Computed values

## B2NP [R3m]
PET-OMat-S (machine-learned potential) results
remark: without LO-TO splitting
highest zone-center phonon frequency: 987 cm-1